- amorphous InGaZnO4 of low density (4.75 g/cm³), O atom (neighbours Zn at 1.97 Å (which has 4 O), In at 2.06 Å (4 O), In at 2.10 Å (5 O); 2.63 Å from the defect) at an O vacancy (charge +1; the missing O was bonded to 3 In; nearest metals In at 2.1 Å, In at 2.3 Å, In at 2.5 Å, Ga at 3.2 Å and Zn at 3.6 Å): LAK on r2SCAN geometries (remark: a learned potential made the glass; it may ionize in a larger cell; this form is never the stable one in HSE06) net s spin on the atom (in its PAW sphere) 0.011 electrons, net p spin on the atom (in its PAW sphere) 0.036 electrons
- amorphous In-Ga-Zn-O (In:Ga:Zn = 5:1:6), O atom (neighbours Zn at 2.00 Å (which has 5 O), Zn at 2.00 Å (4 O), Zn at 2.07 Å (4 O), In at 2.12 Å (3 O); 4.07 Å from the defect) at an O vacancy holding one H (charge 0; as H on metal; the missing O was bonded to 2 In and 2 Zn; nearest metals Zn at 1.9 Å, Zn at 2.1 Å, In at 2.1 Å, In at 2.3 Å and In at 3.7 Å): r2SCAN meta-GGA (remark: a learned potential made the glass; this form is never the stable one in HSE06) net s spin on the atom (in its PAW sphere) 0.002 electrons, net p spin on the atom (in its PAW sphere) 0.070 electrons
- amorphous gallium zinc oxide with an atomic Ga:Zn ratio of 1:5, Zn atom (neighbours O at 1.92, 1.97, 2.01 and 2.06 Å; nearest metal Zn at 2.76 Å; 4.6 Å from the defect) at an O vacancy (charge +1; the missing O was bonded to 1 Ga and 2 Zn; nearest metals Ga at 1.7 Å, Zn at 1.9 Å, Zn at 2.0 Å, Ga at 3.1 Å and Zn at 3.2 Å): r2SCAN meta-GGA (remark: a learned potential made the glass; this form is never the stable one in HSE06) net s spin on the atom (in its PAW sphere) 0.002 electrons, net p spin on the atom (in its PAW sphere) 0.003 electrons, net d spin on the atom (in its PAW sphere) 0.003 electrons
- amorphous In-Ga-Zn-O (In:Ga:Zn = 3:1:2), Zn atom (neighbours O at 1.90, 1.97 and 1.99 Å; nearest metal Ga at 2.68 Å; 1.96 Å from the defect) at an O vacancy (charge +1; the missing O was bonded to 1 In, 1 Ga and 2 Zn; nearest metals Ga at 1.9 Å, Zn at 2.0 Å, Zn at 2.4 Å, In at 2.6 Å and In at 3.4 Å): r2SCAN meta-GGA (remark: a learned potential made the glass; this form is never the stable one in HSE06) net s spin on the atom (in its PAW sphere) 0.039 electrons, net p spin on the atom (in its PAW sphere) 0.051 electrons, net d spin on the atom (in its PAW sphere) 0.014 electrons
- amorphous In-Ga-Zn-O (In:Ga:Zn = 1:3:6), H atom (neighbours In at 1.76 Å (which has 4 O), Zn at 1.91 Å (4 O); nearest O at 2.34 and 2.77 Å) at an O vacancy holding one H (charge 0; as H on metal; the missing O was bonded to 1 In and 2 Zn; nearest metals Zn at 1.8 Å, In at 2.2 Å, Zn at 2.5 Å, Zn at 2.8 Å and Zn at 3.0 Å): HSE06 on r2SCAN geometries (remark: a learned potential made the glass; it may ionize in a larger cell; this form is never the stable one in HSE06) net s spin on the atom (in its PAW sphere) 0.002 electrons
- amorphous gallium zinc oxide with an atomic Ga:Zn ratio of 1:1, Ga atom (neighbours O at 1.85, 1.90 and 1.90 Å; nearest metal Zn at 2.89 Å; 1.77 Å from the defect) with the most spin in its sphere at an O vacancy (charge +1; the missing O was bonded to 2 Ga and 2 Zn; nearest metals Ga at 1.8 Å, Ga at 1.8 Å, Zn at 2.3 Å, Zn at 2.4 Å and Zn at 3.5 Å): r2SCAN meta-GGA (remark: a learned potential made the glass; this form is never the stable one in HSE06) net s spin on the atom (in its PAW sphere) 0.099 electrons, net p spin on the atom (in its PAW sphere) 0.088 electrons, net d spin on the atom (in its PAW sphere) 0.011 electrons
- amorphous In-Ga-Zn-O (In:Ga:Zn = 1:3:2), Ga atom (neighbours O at 1.84, 1.86 and 1.86 Å; nearest metal Ga at 2.85 Å; 1.84 Å from the defect) with the most spin in its sphere at an O vacancy holding one H (charge 0; as H on metal; the missing O was bonded to 3 Ga; nearest metals Ga at 1.8 Å, Ga at 1.8 Å, Ga at 2.0 Å, Ga at 3.5 Å and Zn at 3.5 Å): LAK on r2SCAN geometries (remark: a learned potential made the glass; it may ionize in a larger cell; this form is never the stable one in HSE06) net s spin on the atom (in its PAW sphere) 0.081 electrons, net p spin on the atom (in its PAW sphere) 0.085 electrons, net d spin on the atom (in its PAW sphere) 0.007 electrons
- amorphous In-Ga-Zn-O (In:Ga:Zn = 3:1:1), In atom (neighbours O at 2.04, 2.06 and 2.12 Å; H at 2.29 Å; nearest metal In at 3.23 Å; 2.07 Å from the defect) with the most spin in its sphere at an O vacancy holding one H (charge 0; as H on metal; the missing O was bonded to 4 In; nearest metals In at 2.1 Å, In at 2.1 Å, In at 2.6 Å, In at 2.6 Å and In at 2.9 Å): LAK on r2SCAN geometries (remark: a learned potential made the glass; it may ionize in a larger cell; this form is never the stable one in HSE06) net s spin on the atom (in its PAW sphere) 0.147 electrons, net p spin on the atom (in its PAW sphere) 0.103 electrons, net d spin on the atom (in its PAW sphere) -0.002 electrons